First-principles data

the gas-phase dissociative electron attachment e⁻ + GaH2(OH2) → GaH(OH2) + H⁻; ωB97M-V//ωB97X-D3(BJ) (remark: not checked against measurements); thermochemical reaction threshold ΔE(0 K): 0.97 eV